{"compound": "wurtzite-derived Mg2SbN3", "method": "r2SCAN+rVV10", "calculated VBM–CBM gap [eV]": 2.0}